Simulation summary

With DFT-LDA, we obtain for a freestanding sheet of ordered W0.5Mo0.5Te2 (Pmma) (1-layer slab) (remark: doubtful: it includes the strain energy of another functional's geometry) a formation energy of -0.1 eV per atom.
Calculations on Li2LuBiS4 (C2/m) with HSE06@PBE yield a calculated smallest direct gap of 3.122 eV.
With PET-MAD-S 1.6+D3(BJ) (machine-learned potential), we obtain for OsRuAl4(100) (C2/m) (12.5-Å-thick slab) a surface energy of 2.1 J/m².
With r2SCAN meta-GGA, we obtain for ordered Si0.5Ge0.3Sn0.2 (R3m) a density of states within about 0.4 eV of the Fermi level of 0.041 states/eV per atom.
Calculations on a freestanding sheet of BiSb3Se2Te4 with DFT (PBEsol) yield an ionization energy of 5.2 eV.
With DFT (PBE), we obtain for P at the Se position in a sheet of FeSe (25% P-doped) (remark: doubtful) a density of states within about 0.4 eV of the Fermi level of 0.872 states/eV per atom.
With DFT (PBEsol), we obtain for Cd2AsP3 (C2) a lattice constant a of 9.024 Å, a lattice constant b of 7.592 Å and a lattice constant c of 4.485 Å.
Calculations on Co2Cu(001) (P2/m) (18.2-Å-thick slab) with DFT (PBE) (remark: doubtful: it includes the strain energy of another functional's geometry) yield a surface energy of 1.9 J/m².
With LAK, we obtain for Se at the Sb position in NaSnSb (P63mc) (sublattice concentration 1/8) (remark: doubtful) a net spin moment of the cell of 0.111 μB and a largest spin moment on one atom of 0.017 μB.
With DFT (PBE), we obtain for MnFeNi6 (Fm-3m) a density of states within about 0.4 eV of the Fermi level of 0.833 states/eV per atom, a spin polarisation near the Fermi level of -23.40 % and a largest spin moment on one atom of 3.129 μB.
With DFT (PBEsol), we obtain for HfW2VO8 (Pmm2) (remark: doubtful) a density of 5.737 g/cm³, a mean distance to the nearest neighbour of 1.894 Å, a lattice constant a of 3.972 Å, a lattice constant b of 6.373 Å, a lattice constant c of 8.291 Å and a mean distance from W to its 5 nearest neighbours of 1.939 Å.
Calculations on a neutral Sn interstitial in SnPtS3Se (Ima2) (24 atoms per supercell, pure elements as reference) with DFT (PBEsol) (remark: doubtful) yield a formation energy of 0.2 eV.